Computed values

| Formula | Symmetry | System | Functional | Magnetization M [μB per atom] |
|---|---|---|---|---|
| Co<sub>3</sub>PtPd (11-20) | No. 160 | slab thickness = 5.3 Å | LDA | 1.23 |